Computed values

DFT-PBEsol gives beta-bismuth ferrite(100) surface (8.3 Å slab) (remark: not the ground state; doubtful: the result may have an error that comes from the set-up or the analysis) a largest local magnetic moment (spin contribution) of 2.823 Bohr magnetons.

PET-MAD-S 1.6 (machine-learned potential) gives a sodium substitutional on rubidium in hexagonal CCdFO3Rb [P-6c2, no. 188] (1 out of 6) a substitutional energy of 0.65 eV.

hybrid DFT (HSE06) predicts that a (101)-oriented film of AgMgSc4 (~13 Å thick) has a theoretical band gap of 0.00 eV.

HISS predicts that the (001) surface of CaMgS2 [Cmcm] (8.2 Å film) has a CBM depth below vacuum of 1.54 eV.

hybrid DFT (HSE06) gives half-Heusler GePtTi a shear modulus (VRH average) of 72.37 GPa, a VRH Young's modulus of 190.7 GPa, an elastic modulus C11 of 238.6 GPa, an elastic modulus C12 of 141.7 GPa, an elastic modulus C44 of 94.71 GPa and a VRH Poisson's ratio of 0.317.

r2SCAN+SOC predicts that tetragonal Al5Ni2Zr(100) surface [I4/mmm, no. 139] (6.0 Å slab) (remark: doubtful: the k-mesh, or the interpolation on it, may be too coarse) has a vacuum work function of 4.45 eV.

BEEF-vdW predicts that trigonal F6LiPdRb(11-20) surface [P312, no. 149] (10.5 Å slab) has an ionization potential (IP) of 7.47 eV.

DFT (LDA) gives a neutral silver-on-calcium antisite in cubic AgCaCuY [F-43m, no. 216] (32-atom simulation cell) a density of states within about 0.4 eV of the Fermi energy of 0.720 states/eV per atom.

optB88-vdW predicts that Rb2TiF5 [Immm] has a density of states within about 0.2 eV of the Fermi energy of 0.347 states/eV per atom, a spin polarization P close to the Fermi level of 100 % and a largest local magnetic moment (spin contribution) of 0.896 Bohr magnetons.

vdW-DF3-opt2 predicts that trigonal CuGa2Ni3Zr2 [P3m1, no. 156] has a density of states within about 0.2 eV of the Fermi energy of 0.541 states/eV per atom.

hybrid DFT (HSE06) gives monoclinic AsIn3P2(010) surface [Cc, no. 9] (18.9 Å slab) an ionization potential (IP) of 5.45 eV.

DFT-PBEsol predicts that tetragonal Ag2Br4Zn [P-42m, no. 111] has a volume per atom of 29.2 Å^3/atom.

hybrid DFT (HSE06) predicts that rhombohedral AuCNb2(11-20) surface [R3m, no. 160] (4.7 Å slab) has a theoretical band gap of 0.00 eV.

DFT (LDA) predicts that a (100)-oriented film of Al2CaTe4 (film thickness ~12 Å, plane indexed on the ordered lattice) has a theoretical band gap of 1.59 eV.

SevenNet-l3i5+D3(BJ) (machine-learned potential) gives tetragonal O6Pb2SnTi [P4/mmm, no. 123] a B_0 of 163 GPa.

hybrid DFT (HSE06) gives monoclinic Cd4MgS3Se2 [Cm, no. 8] a theoretical band gap of 2.20 eV.